Simulation summary

formula & symmetry & case & method & calculated VBM–CBM gap [eV] & expt. \\
\hline
Cs$_2$AgNbS$_4$ & Fddd & - & HSE06 & 3.2 & - \\
LaNbSi3 & P63/mmc & - & HSE06 & 0.0 & - \\
SrIn$_2$P$_2$ & R-3m & (11-20) face, 8.2-Å-thick slab & HSEsol & 1.0 & - \\
Cd$_4$HgS$_2$Se$_3$ & Cm & - & PBEsol & 0.3 & - \\
Rb2NaMnO4 & P21/m & (010) surface, 5.9 Å film & HSEsol & 3.6 & - \\
Ca$_2$MgPd$_2$ & Immm & (010) face, 11.7-Å-thick slab & r²SCAN & 0.0 & - \\
Fe$_5$Si$_3$ & Im-3m & - & WC & 0.0 & Fe5Si3 (P63/mcm): band gap 0 eV (metallic, no gap) \\
AuCu$_8$ & - & (101) film, ≈10-Å-thick layer, film plane {311} in the underlying cubic frame, outermost Cu exchanged for Ag & PBEsol & 0.0 & - \\
GdCrO$_4$ zircon & - & (110) face, 7.6-Å-thick slab & HSE12s & 0.0 & - \\
ZrVMoGe$_2$ & Pmc2$_1$ & - & r²SCAN & 0.0 & - \\
GaAl$_2$PSb$_2$ & Cm & - & HSE06 & 1.4 & - \\
Y$_2$PdAuAl$_4$ & Amm2 & (010) face, 10.9-Å-thick slab & HSE06 & 0.0 & - \\